ZrV3N4 (Cmmm) by DFT (PBE) (remark: not the ground state; doubtful) => density of states within about 0.2 eV of the Fermi energy 0.697 states/eV per atom, spin polarization ratio near the Fermi energy 32.85 %, max. atomic spin moment m_s 0.924 Bohr magnetons
antiperovskite Sc3AlC (Pm-3m, #221), on the lattice of Sc3GaC by WC (remark: doubtful) => density of states within about 0.2 eV of the Fermi energy 0.215 states/eV per atom
LiYAgP2 (Pmmm, #47) by optB88-vdW => density of states within about 0.2 eV of the Fermi energy 0.378 states/eV per atom
TiW (Cmmm), -3% uniaxial strain along [010] by DFT (PBE) => density of states within about 0.2 eV of the Fermi energy 1.431 states/eV per atom, mean magnitude of the group velocity on the Fermi surface 3.909 10⁵ m/s, strain-induced change in total energy 11.58 meV/atom, uniaxial stress (tension positive) -7.291 GPa
Ru7Co (Amm2, #38), -1% uniaxial strain along [001] by DFT (PBEsol) => density of states within about 0.2 eV of the Fermi energy 0.944 states/eV per atom, strain-induced change in total energy 2.021 meV/atom, uniaxial stress (tension positive) -4.930 GPa
AlSb, isolated sheet by r2SCAN meta-GGA => density of states within about 0.2 eV of the Fermi energy 0.420 states/eV per atom
Ru5Pt3Ni2 (P2/m, #10) by DFT (PBE) => density of states within about 0.2 eV of the Fermi energy 1.365 states/eV per atom
PtSi (P63/mmc) by revTPSS => density of states within about 0.2 eV of the Fermi energy 0.345 states/eV per atom, mean magnitude of the group velocity on the Fermi surface 8.959 10⁵ m/s
PtNiSi2 (Pmc21), at 5 GPa by optB86b-vdW => density of states within about 0.2 eV of the Fermi energy 0.231 states/eV per atom
Li3Al2 (R-3m, #166) by optB88-vdW => density of states within about 0.2 eV of the Fermi energy 0.200 states/eV per atom
TiWO5 (Amm2, #38) by revPBE => density of states within about 0.2 eV of the Fermi energy 0.078 states/eV per atom
L12 Pt3Ni by DFT-LDA => density of states within about 0.2 eV of the Fermi energy 1.635 states/eV per atom, mean magnitude of the group velocity on the Fermi surface 3.024 10⁵ m/s, arithmetic mean of the Voigt and Reuss shear moduli 100.9 GPa, Hill-averaged Young's modulus 271.4 GPa, elastic stiffness constant C11 388.6 GPa, elastic stiffness constant C12 242.7 GPa